r2SCAN meta-GGA gives a Hf dopant on a Sc site (site 1 of 2) in LaY3Sc4O12 (Pm) (1 in 8) a cell length a of 5.504 Å, a b of 7.961 Å, a c lattice constant of 5.755 Å, a mean distance between the dopant and its 6 nearest neighbours of 2.086 Å and a volumetric strain based on volume per atom of 0.620 %.